Q: What does optB88-vdW on rev-vdW-DF2 geometries give for an ordered monolayer of the silanetriol C6H8O3Si (O-H* + R-Si(OH)3 → O-Si(OH)2R* + H2O, R = phenyl) on 4H-SiC(0001):OH, with a 1:1 ratio of OH to top-layer Si atoms (4.07 × 10¹⁴ molecules/cm², 2 per cell) (remark: this kind of calculation missed its lab check; on the hexagonally stacked one of this polytype's two terraces; such changes were mostly too negative; the silanes aren't cross-linked; the uncoated slab has two close forms, which differ in work function)?
A: The change in work function on coating (the step in the vacuum level, with no band bending) is -0.09 eV.